HISS run on 4H-SiC, Al_Si-Si_C associate, on the quasi-cubic site of C and the quasi-cubic site of Si, net spin 1 μB at charge 0 and 0 μB at charge -1 (remark: the pair isn't bound at some charges; such values missed their lab check) finished: emission width at 0 K (electron capture at charge 0) = 0.43 eV, emission width at 0 K (hole capture at charge -1) = 0.41 eV
r²SCAN+rVV10 run on shorted capacitor of tetragonal (P4mm) BaTiO3 (001) on SrO-ended SrRuO3(001) and under TiN(001), 17 cation planes thick, ending in TiO2, cubic perovskite SrRuO3 and rock-salt TiN strained to fit the film, abrupt single-domain model, polarized away from the top interface, planes counted from the interface that the polarization points away from (remark: not checked against measurements; the top electrode is strained by up to 6.1%) finished: out-of-plane polar cation-anion offset in cation plane 13 = 0.14 Å, out-of-plane polar cation-anion offset in cation plane 14 = 0.13 Å, out-of-plane polar cation-anion offset in cation plane 15 = 0.14 Å, out-of-plane polar cation-anion offset in cation plane 16 = 0.13 Å, out-of-plane polar cation-anion offset in cation plane 17 = 0.10 Å
LAK on r²SCAN geometries run on a-InGaO (In:Ga = 2:1), In atom (bonded to 6 O; 3.41 Å from the defect) at interstitial H (charge +1; as a hydroxyl; nearest metals In at 2.5 Å, In at 2.6 Å, In at 2.7 Å, In at 2.7 Å and Ga at 3.2 Å) (remark: such values missed their lab check, which had only other elements; a learned potential made the glass) finished: quadrupole coupling C_Q of ¹¹⁵In = 308 MHz
r²SCAN+rVV10 with HSE06 band edges run on 2H-MoTe2, Be_Mo defect, in the growth that favours it most, with chemical potentials relative to the elements of -0.92 eV for Be and -0.92 eV for Mo (remark: not checked against measurements) finished: formation energy with Fermi level at valence band top (charge +1) = 2.81 eV, formation energy with Fermi level at valence band top (charge -1) = 3.68 eV, formation energy with Fermi level at valence band top (charge -2) = 4.55 eV, formation energy with Fermi level at valence band top (charge -3) = 5.78 eV
HSE06 run on gallium interstitial close to the amorphous Al2O3/amorphous InGa3Zn2O8 interface, 5.2 Å into the amorphous Al2O3 from interface 2, bonded to 4 O at charge +3, bonded to 1 O at charge +1 (remark: one site in one model; one charge is only metastable; this method missed its lab check) finished: transition level above valence band of amorphous Al2O3 (+3/+1) = 3.04 eV, transition level below conduction band of amorphous Al2O3 (+3/+1) = 2.40 eV, transition level above valence band of amorphous InGa3Zn2O8 (+2/+1) = 3.06 eV, transition level below conduction band of amorphous InGa3Zn2O8 (+2/+1) = -0.20 eV, transition level above valence band of amorphous Al2O3 (+2/+1) = 2.78 eV, transition level below conduction band of amorphous Al2O3 (+2/+1) = 2.66 eV
r²SCAN+rVV10 on rescaled rev-vdW-DF2 geometries run on H in place of one Pd atom in the top plane of the Pd(111) surface, H sits at the side of the vacancy, whose formation is included (remark: the same calculation in rev-vdW-DF2 missed its lab check on pure metals) finished: substitution energy (H taken from gaseous ½ H2, Pd returned to solid Pd) = 0.44 eV, segregation energy (from the like site 4.5 Å deep, negative if this site is favored) = -0.46 eV
rev-vdW-DF2 run on reaction HCl* → Cl* + H* on Al/Rh-terminated RhAl(110) precovered with 6.9 Cl per nm², 1.01 nm² cell (remark: this method missed its lab check on clean surfaces' barriers; the clean surface's value is doubtful) finished: energy of the transition state less that on the clean surface, both relative to the gas = 0.14 eV
rev-vdW-DF2 run on pristine Mo(110) slab, band of the rock of CH3 bonded to N (the highest in wavenumber of 4 such; one mode per cell) at the reacting site before the step NMe2* → MeN=CH2* + H* (earlier: NMe2 is adsorbed alone), 1.1 nm² cell (remark: not checked against measurements) finished: infrared intensity (per cell, field normal to the surface) = 5.9 km/mol
PBE0-D3(BJ)/SMD//B3LYP-D4 run on aqueous acid attack by H3O⁺ on cluster-modeled HfO2 (HfF3-OHf(OH)3) with hydrolytic Hf-O bond rupture, 3 further explicit waters, etchant at 1 mol/L, hydrolysis (remark: this method missed its lab check; includes the metal's uptake of water; the metal may hold too few waters; forms with a further bridge, which can be much lower, were left out) finished: Gibbs energy of the reactant complex relative to the separated reactants (25 °C) = -121.8 kJ/mol, Gibbs energy of the transition state relative to the separated reactants (Hf-O breaks, 25 °C) = -57.0 kJ/mol, Gibbs energy of the product complex relative to the separated reactants (25 °C) = -88.1 kJ/mol
r²SCAN+rVV10 run on Ga DB backed by three N atoms near the interface of SiO2 with the polar faces of GaN, 0.7 Å into the GaN from interface 1, the Ga face, (0001), of GaN against SiO2, total charge 0, reaction: among the atoms of Ga-H + HF, a step that breaks Ga-O and F-H and forms Ga-F and H-H (remark: one path at one site in one model; the H2 is bound to the site; an end point may not be fully relaxed; not checked against measurements) finished: energy of the initial state relative to the neutral passivated site alone and HF in the gas = -0.38 eV
BEEF-vdW on rev-vdW-DF2 geometries run on pristine (110) facet of W, ordered monolayer of the carboxylic acid C7H5F9O2 (R-COOH → RCOO* + ½ H2, R = 1H,1H,2H,2H-perfluorohexyl), 3.54 molecules per nm², 1 per cell (remark: not checked against measurements) finished: work function of the uncoated surface = 5.06 eV
r²SCAN+rVV10 run on wurtzite AlN with In on 8.33% of the cation sites and Lu on 8.33% of the cation sites, stress-free, one quasi-random Al40In4Lu4N48 cell, uniform polarization reversal through the layered hexagonal structure (remark: this method missed its lab check; real films switch at far lower fields) finished: intrinsic coercive field from the path's steepest slope (forward) = 30.8 MV/cm, intrinsic coercive field from the path's steepest slope (backward) = 30.0 MV/cm
rev-vdW-DF2 run on splitting of surface-bound CoCl2 into surface-bound CoCl and Cl on the Co/Si-terminated (100) face of CoSi already carrying 20.5 adsorbed cobalt atoms per square nanometer, 1.17 nm² cell (remark: this method missed its lab check on clean surfaces' barriers) finished: reverse activation barrier from the separately adsorbed products = 0.11 eV, energy of the transition state relative to the gas-phase reactant = -4.34 eV, energy of the transition state less that on the clean surface, both relative to the gas = -1.01 eV
RPBE//rev-vdW-DF2 run on WCl adsorbed on Si-terminated tetragonal WSi2(112) precovered with 14.5 O per nm², 1.24 nm² cell (remark: the same calculation in rev-vdW-DF2 missed its lab check on clean surfaces; the surface itself rearranges; the layer rearranges into a higher form than its reference, and a lower one may exist; the layer has a lower arrangement that the search missed; may include a further rebuilding of the surface) finished: formation energy (against W(s), HCl(g) and H2(g)) = 0.58 eV, change in adsorption energy from the clean surface (positive if weaker) = 1.55 eV
r²SCAN on r²SCAN+rVV10 geometries run on m-Hf0.5Zr0.5O2 (011) slab in vacuum (P21/c, 8 cation layers), Hf and Zr in alternate planes, with 3 × (O replaced by 2 F) on each face per 38 Å² cell (remark: not checked against measurements) finished: magnitude of the difference between its faces' vacuum levels = 0.01 eV
r²SCAN on r²SCAN+rVV10 geometries run on pristine platinum (111) substrate, C atom (in C6H14NSi; bonded to H, N and 2 C; one of 2 alike) of reacted SiH3(NiPr2) (split into C6H14NSi (on Pt) and 3 × H (on Pt)), coverage 0.94 per nm² (remark: other products may be lower; a charge-transfer final state, so the main line may lie higher) finished: Bader charge of C (with the core hole, counting its charge) = -0.72 e, adsorbate's gain of Bader electrons with the core hole (which overstates the charge transfer) = 0.46
ωB97M-V/SMD//B3LYP-D4 with no outer waters run on dication [Zn(C3H4N2)3(H2O)3]²⁺ in water, octahedral, singlet, ligand bound by 3 ring N, protonated at ring N ×3; ligand, in any protonation state: imidazole finished: intrinsic atomic orbital charge on Zn = 1.54 e, mean intrinsic atomic orbital charge per imidazole ligand = 0.10 e, mean intrinsic atomic orbital charge per water ligand = 0.06 e, intrinsic atomic orbital charge on the most positive H = 0.425 e
HSE06 run on Al7BN8 (Cm), W_B defect, an ordered alloy (remark: spin-orbit coupling matters here, and is left out; less sure for a partly filled d or f shell; the host's gap may be too narrow) finished: transition level above valence band (+3/+2) = 1.42 eV, transition level below conduction band (+3/+2) = 3.62 eV, transition level above valence band (+2/+1) = 1.95 eV, transition level below conduction band (+2/+1) = 3.09 eV, transition level above valence band (+1/0) = 3.65 eV, transition level below conduction band (+1/0) = 1.39 eV
r²SCAN on HSE06 geometries run on GaN, W_i defect, charge +1, spin 1/2, about Cs symmetry, nucleus: Ga with 4 N at 1.93 to 1.96 Å, 4.01 Å from the atom with the most spin, mean of 2 alike (remark: the isotropic part lacks core polarization; in a test radical the isotropic part was over 25% off the all-electron value) finished: isotropic ⁶⁹Ga hyperfine coupling a = -6.08 MHz, axial ⁶⁹Ga hyperfine coupling b (A∥ = a + 2b) = 0.92 MHz
r²SCAN+rVV10 run on Ta adatom on Rh(100) (remark: this method missed its lab check on barriers; the adatom is metastable, as it's lower once it enters or rearranges the surface; the program warned about an electronic state) finished: hopping diffusion barrier in the easiest direction = 1.372 eV, barrier for exchange with a surface atom = 1.147 eV
r2SCAN run on monoclinic HfO2 (P21/c), interstitial Co, charge -1, atom: O with 4 Hf at 2.09 to 2.35 Å, 2.9 Å from the defect finished: Bader charge of O (ground state) = -1.35 e, change in the Bader charge of O (from the perfect crystal) = 0.00 e
a mean-field microkinetic model on optB88-vdW//rev-vdW-DF2 (worse than guessing on published processes) run on thermal ALD process Ni(PF3)4 → SiH3N(CH3)2 for NiSi on NiSi(010) with mixed Ni/Si termination, axes b < a < c, doses: 10 Pa for 2 s then 100 Pa for 10 s, with 5 s purges (remark: this model missed its lab check; no growth of NiSi, with solid SiC favoured; that may be false, as this functional puts deposition too far uphill) finished: net Ni growth per cycle (200 °C) = 0.00 atoms/nm², net Si growth per cycle (200 °C) = 0.00 atoms/nm²
HSE06 ΔSCF run on nitrided SiO2 film on the polar 4H-SiC surfaces, C atom (bonded to 2 H at 1.08 to 1.10 Å and 2 Si at 1.94 to 1.98 Å; bonded to the added H; 0.7 Å into the amorphous SiO2 from the interface at the Si face (0001) of 4H-SiC) at interstitial H (charge 0; spin moment 1 μB; 1.1 Å into the amorphous SiO2 from the interface at the Si face (0001) of 4H-SiC) in a stack (remark: atoms' shifts narrowly missed their lab check; one small model of the interface; the mean of any spin-split line; includes this model's interface dipole) finished: core-level C 1s binding-energy shift (relative to the mean line inside the 4H-SiC without the defect) = 0.11 eV
HSE06 ΔSCF on r²SCAN+rVV10 geometries run on bare wurtzite ZnO(10-10), C atom (bonded to 2 H, C and S) of intact adsorbed EtSH, coverage 0.75 per nm² (remark: not checked against measurements; at best metastable, as a reacted form is lower) finished: core-level C 1s binding-energy shift (relative to C bonded to 2 H, C and S in gaseous EtSH) = -0.22 eV